Simulation summary

| compound | space group | functional | CBM effective mass [mₑ] |
|---|---|---|---|
| PdAg2S2 | Cmc21 | r²SCAN+rVV10 | 0.21 |
| ZrSnPtS6 | P3m1 | r²SCAN+D3(BJ) | 0.59 |